First-principles data

| crystal | symmetry | system | theory | remark | result |
|---|---|---|---|---|---|
| Al(CH3)ClF on Al-terminated D0₂₃-ZrAl3(110) | - | - | detailed balance with unit sticking on optB88-vdW//rev-vdW-DF2 | the same calculation in rev-vdW-DF2 missed its lab check on binding energies | log10 of the desorption rate constant in s⁻¹ (200 °C) -3.1; log10 of the desorption rate constant in s⁻¹ (300 °C) 0.4; log10 of the desorption rate constant in s⁻¹ (400 °C) 2.9 |
| Ru diffusion along the Σ7 (321)[-111] symmetric tilt grain boundary in fcc Ir | - | - | RPBE | the same calculation in r2SCAN missed its lab check | energy of the substitutional Ru above the most stable state of Ru there 0.00 eV; energy of the pair of substitutional Ru and a vacancy on Ir sites above the most stable state of Ru there 1.33 eV |
| cleavage of the Zr–O bond by H3PO4 in water for the Zr(OH)3-OZr(OH)3 cluster model of ZrO2 | - | 4 additional explicit water molecules, 1 M etchant, pathway in which the metal first binds the incoming group | ωB97M-V/SMD//B3LYP-D4 | this method missed its lab check; the change with temperature is unreliable; a lower path may exist; the metal has fewer neighbors than in many solids, so may react far more easily than its film; the metal may hold too few waters; ωB97M-V's barriers on metals are below measured ones; forms with a further bridge, which can be much lower, were left out | Gibbs energy barrier at 80 °C (largest rise from the reactants or any minimum reached first, even off the path) 59.9 kJ/mol; log10 of the Eyring rate per bond in s⁻¹ (80 °C, 1 mol/L of etchant) 4.0; Gibbs energy barrier at 160 °C (largest rise from the reactants or any minimum reached first, even off the path) 61.4 kJ/mol; log10 of the Eyring rate per bond in s⁻¹ (160 °C, 1 mol/L of etchant) 5.6 |
| Al on Si's site near the interface of SiO2 on the polar faces of Al0.25Ga0.75N | - | 1.7 Å into the amorphous SiO2 from interface 1, the metal face, (0001), of Al0.25Ga0.75N against SiO2, at a site bonded to 4 O | HISS | one site in one model; involves a charge at which the stack's own anions bond to each other; the same calculation in HSE06 missed its lab check | effective correlation energy U (charge 0) 0.20 eV |
| rutile SnO2 | P42/mnm | substitutional mercury on the tin site, charge 0, spin 1, about D2h symmetry, nucleus: O with 3 Sn at 2.06 to 2.07 Å, 4.68 Å from the atom with the most spin, mean of 2 alike | HSE | - | isotropic ¹⁷O hyperfine coupling a -4.67 MHz; axial ¹⁷O hyperfine coupling b (A∥ = a + 2b) -2.37 MHz; quadrupole coupling eQVzz/h of ¹⁷O 6.74 MHz; field-gradient asymmetry η 0.18; net spin on the atom (in its Voronoi cell) 0.026 electrons; net s spin on the atom (in its PAW sphere) 0.001 electrons |
| amorphous multicomponent oxide with In, Ga and Zn cations in a mole ratio of 4:1:1 | - | In atom (neighbours O at 2.04, 2.09, 2.12, 2.16 and 2.37 Å; nearest metal In at 2.98 Å; 2.83 Å from the defect) at an O vacancy holding one H (charge 0; as H on metal; the missing O was bonded to 3 In; nearest metals In at 1.9 Å, In at 2.3 Å, In at 2.8 Å, In at 3.1 Å and Ga at 3.1 Å) | LAK on r2SCAN geometries | not checked against measurements; a learned potential made the glass; the structure isn't a minimum in HSE06; the isotropic part lacks core polarization; this form is never the stable one in HSE06 | isotropic ¹¹⁵In hyperfine coupling 107 MHz; principal ¹¹⁵In hyperfine value (smallest in size) 102 MHz; principal ¹¹⁵In hyperfine value (middle in size) 104 MHz; principal ¹¹⁵In hyperfine value (largest in size) 116 MHz |
| glassy AlOF | - | ligand transfer F* + SiCl(CH3)3 → Cl* + SiF(CH3)3, which hands Cl to a top Al atom (originally bonded to 4 F and 2 O), cell area 1.39 nm² | rev-vdW-DF2//r2SCAN+rVV10 | not checked against measurements; one site of one small amorphous model; the starting site has a lower form | energy of the most strongly bound state found (relative to the separated reactants) -1.44 eV; reaction energy (from the most strongly bound state found to the separated products) 1.40 eV |
| alpha-Al2O3 | R-3c | vacancy of O next to a vacancy of O, net spin 1 μB at charge +3 and 0 μB at charge +2 | HSE | one charge is never the lowest (negative U); the pair isn't bound at some charges | transition level above valence band (+3/+2) 2.68 eV; transition level below conduction band (+3/+2) 5.43 eV |
| GaAs(110) (clean surface) | - | surface Ga atom (bonded to 3 As, and to O of the adsorbate; 0.5 Å below the adsorbate-free surface's top heavy atom) beside intact adsorbed HCOOH, surface concentration Γ = 0.74 nm⁻² | PBEsol ΔSCF on r2SCAN+rVV10 geometries | its lab check passed, but had no case like this; its calibration, in a metal, may not carry over | core-level Ga 2p3/2 binding energy (from the vacuum level of the adsorbate-free surface, calibrated to one measured line) 1121.86 eV |
| wurtzite ZnO | - | defect pair of substitutional aluminum on the zinc site and substitutional copper on the zinc site, ground-state structure at each charge state q | HSEsol | not checked against measurements | relaxation volume (charge 0) -2.0 Å³; slope of the formation energy with tensile biaxial strain in the (001) plane (charge 0) 27 meV/%; slope of the formation energy with tensile strain under uniaxial stress along [100] (charge 0, minimum over orientations) -1 meV/%; slope of the formation energy with tensile strain under uniaxial stress along [100] (charge 0, maximum over orientations) 12 meV/% |
| added Pd atom in a-NbN | - | starting positions at the largest voids, after relaxation, mean over sites | RPBE on r2SCAN geometries | not checked against measurements; a learned potential made the glass; the glass settled further at some sites | solution energy (against bulk Pd) 0.70 eV |
| amorphous Ga-Zn oxide (Ga:Zn = 1:1) | - | O atom (bonded to 2 Ga and 1 Zn; 1.99 Å from the defect) at an O vacancy (charge +2; the missing O was bonded to 2 Ga and 1 Zn; nearest metals Zn at 2.1 Å, Ga at 2.1 Å, Ga at 2.5 Å, Ga at 3.1 Å and Ga at 3.7 Å) | r²SCAN | not checked against measurements; a learned potential made the glass; includes a lasting rearrangement of the glass; without the cell's charged background, about 0.2 eV higher per unit of positive charge; with the core hole its sign may differ | initial-state O 1s binding-energy shift (relative to its element's mean in the defect-free film) 0.07 eV; initial-state O 1s binding-energy shift (relative to the same atom without the defect) 0.17 eV |
| otherwise adsorbate-free Ge(001)-(2×1) | - | reaction PH* → P* + H* (decomposition of an adsorbed fragment; the group's H moves to a surface Ge atom that is bonded to its site) bridging neighbouring atoms of two dimers in one row (Ge and Ge), surface supercell of 2.56 nm² | RPBE//r2SCAN+rVV10 | r2SCAN+rVV10 missed its lab check on barriers; other bonds change too; the forward barrier counts from a state in which a bond has already changed; the surface rearranged as it relaxed | activation barrier (from the start of the path) 1.34 eV; reverse barrier 0.74 eV |
| hydroxylated monoclinic HfO2(001), with 7.6 bridging OH per nm² | - | band of the bend of OH bonded to two Hf (the lower in wavenumber of 2 such; 3 modes per cell) at the reacting site before the step O-H* + O-MoO2Cl* → (O)2MoO2* + HCl (earlier: MoO2Cl2 binds at O-H and loses Cl as HCl), 1.1 nm² cell | r2SCAN+rVV10 | such values missed their lab check in r2SCAN+rVV10 | harmonic wavenumber of the band's lowest mode 760 cm-1; harmonic wavenumber of the band's highest mode 781 cm-1 |
| gas-phase dissociative electron attachment e⁻ + CoCp(CO)(NMe3) → CoCp(NMe3)⁻ (as loosely held pieces) + CO | - | - | PBE0-D3(BJ)//ωB97X-D3(BJ) | not checked against measurements; a ground state's spin is unsure | thermochemical threshold energy at 0 K 1.77 eV |
| protolytic cleavage of a ligand from MoF5 by (CH3)3CNH2 yielding Mo((CH3)3CNH)F4 and HF in the gas phase | - | - | transition-state theory with Eckart tunneling on PBE0-D3(BJ)//ωB97X-D3(BJ) | the same calculation in ωB97M-V missed its lab check on rates; overstated, as the saddle lies below the reactants | log10 of the rate constant in cm³ molecule⁻¹ s⁻¹ (100 °C, high-pressure limit) -13.5; log10 of the rate constant in cm³ molecule⁻¹ s⁻¹ (200 °C, high-pressure limit) -13.9; log10 of the rate constant in cm³ molecule⁻¹ s⁻¹ (300 °C, high-pressure limit) -14.2; log10 of the rate constant in cm³ molecule⁻¹ s⁻¹ (400 °C, high-pressure limit) -14.3 |
| AlP (F-43m) at a substitutional C doping level of 3.8×10²⁰ cm⁻³ (Al-site dopant fraction x = 1.56%) | - | periodically doped with neutral impurities, r2SCAN cell parameters from before doping, excluding SOC | TASK on r2SCAN geometries | not checked against measurements | magnetic moment per dopant 0.94 μB; magnetic moment on C 0.14 μB; magnetic moment on C's neighbors 0.17 μB |
| amorphous As2Se3 | - | reaction As-Se + NH3 → As-NH2 + H-Se of one molecule with one As-Se bond, at one 2.43 Å bond picked for a low transition state and for a low product, with the attacked As bonded to 3 Se, and the leaving Se to 2 As at an angle of 91° to the bond, in the product | r2SCAN+rVV10 | a learned potential made the glass | Bader charge of the attacked As 0.87 e; Bader charge of the leaving Se -0.09 e; Bader charge of the molecule's N -1.32 e; Bader charge of the transferred H -0.06 e |
| insertion channel of the gas-phase GeH2 + SiH3N(CH3)2 reaction leading to CH3N(CH3)SiH2GeH3 | - | - | transition-state theory with Eckart tunneling on ωB97M-V//ωB97X-D3(BJ) | this method missed its lab check on rates; part of the path wasn't followed, so the barrier may be higher; overstated, as the saddle lies below the reactants; may be far slower at low pressure | log10 of the reaction probability per collision (100 °C, high-pressure limit) 0.0; log10 of the reaction probability per collision (200 °C, high-pressure limit) -0.2; log10 of the reaction probability per collision (300 °C, high-pressure limit) -0.8; log10 of the reaction probability per collision (400 °C, high-pressure limit) -1.3 |
| non-crystalline Ga-Zn oxide of metal composition Ga:Zn = 1:5 | - | O atom (bonded to 1 Ga and 3 Zn; 3.17 Å from the defect) at an O vacancy holding one H (charge +1; as H on metal; the missing O was bonded to 1 Ga and 3 Zn; nearest metals Ga at 1.7 Å, Zn at 2.0 Å, Zn at 2.3 Å, Zn at 2.4 Å and Zn at 3.4 Å) | LAK on r2SCAN geometries | such values missed their lab check; a learned potential made the glass | quadrupole coupling C_Q of ¹⁷O 2.89 MHz |
| bare anatase TiO2(101) | - | surface Ti atom (bonded to 5 O, and to O of the adsorbate; 0.9 Å below the adsorbate-free surface's top heavy atom; one of 2 alike) beside intact adsorbed acetylacetone (enol), coverage 0.86 per nm² | HSE06 ΔSCF on r2SCAN+rVV10 geometries | its calibration, in a metal, may not carry over; less sure, as electrons probably drifted into a level that the hole pulls down; less sure for a transition metal in a compound | core-level Ti 2p3/2 binding energy (from the vacuum level of the adsorbate-free surface, calibrated to one measured line) 463.52 eV |
| rutile TiO2 with 2 Al_Ti and 1 V_O per 8-f.u. cell | - | Cm configuration, lowest in energy of those found, (110) film with in-plane lattice 50% of the way from unstrained to MoO2-matched, axes in the ideal rutile setting, b ≥ a | GGA-PBEsol | not checked against measurements; the film keeps a shear from its dopants' order | lattice constant a 4.638 Å; lattice constant b 4.638 Å; lattice constant c 2.861 Å |
| reaction between adsorbed Al(CH3CH(CH2)CH3)3 and adsorbed RuCl4 yielding Al(CH3CH(CH2)CH3)3Cl and RuCl3 adsorbates on aluminum-terminated RuAl(100) | - | - | harmonic transition-state theory on r2SCAN+rVV10//rev-vdW-DF2 | the same calculation in rev-vdW-DF2 missed its lab check on barriers; a lower minimum lies just before the saddle; further bonds break past the saddle | log10 of the forward rate constant in s⁻¹ (200 °C, per site at unit coverages) 8.3; log10 of the forward rate constant in s⁻¹ (300 °C, per site at unit coverages) 9.0; log10 of the forward rate constant in s⁻¹ (400 °C, per site at unit coverages) 9.5 |
| sphalerite (ZnS) | - | substitutional nickel on the zinc site, ground-state structure at each charge state q | HSE | not checked against measurements | change in formation energy at a hydrostatic volume change of -1.5% (charge -1, Fermi level at the valence band top) -32 meV; change in formation energy at a hydrostatic volume change of +1.5% (charge -1, Fermi level at the valence band top) 29 meV; change in formation energy at -2% biaxial strain in the (001) plane in the most favourable orientation (charge -1, Fermi level at the valence band top) -103 meV; change in formation energy at +2% biaxial strain in the (001) plane in the most favourable orientation (charge -1, Fermi level at the valence band top) -98 meV; change in formation energy at -1% strain under uniaxial stress along [110] in the most favourable orientation (charge -1, Fermi level at the valence band top) -58 meV; change in formation energy at +1% strain under uniaxial stress along [110] in the most favourable orientation (charge -1, Fermi level at the valence band top) -23 meV |